PBEsol ΔSCF on r2SCAN+rVV10 geometries run on clean a-InGaZnO4 slab, Ga atom (bonded to 3 C, and to O of the surface) of intact adsorbed GaMe3, coverage 0.86 per nm² (remark: its lab check passed, but had no case like this; one small patch, and a learned potential made the glass; at best metastable, as a reacted form is lower) finished: gallium 2p3/2 core-electron binding energy shift (ΔCEBE) from the same level in the substrate = -0.68 eV